Crystal  Symmetry  Method  Remark  Energy of mixing from Au3Cu4 and Pd3Cu4 in the I4/mmm structure [meV/atom]
Pd2AuCu4  Cmcm  DFT (LDA)  doubtful: it includes the strain energy of another functional's geometry  -22.14